| compound | case | method | deformation energy of the surface [eV] | deformation energy of the adsorbate [eV] | interaction energy of the deformed adsorbate and surface [eV] | nonlocal dispersion term of the adsorption energy [eV] | zero-point energy change on adsorption [eV] | highest harmonic wavenumber of the adsorbate [cm-1] |
|---|---|---|---|---|---|---|---|---|
| ClF adsorbate on the (101) surface of α-cristobalite SiO2 with a single silanol coverage of 4.9 per nm² | molecular adsorbate, areal density 0.61 nm⁻² | r2SCAN+rVV10 | 0.16 | 0.06 | -0.77 | -0.12 | 0.04 | 642 |
| BF3 adsorbed on Si(100)-(2×1), with one NH2 and one H on each dimer, and every NH2 on the same side of the row | coverage 0.85 per nm², intact | r2SCAN+rVV10 | 0.27 | 1.41 | -3.13 | -0.23 | 0.02 | 1181 |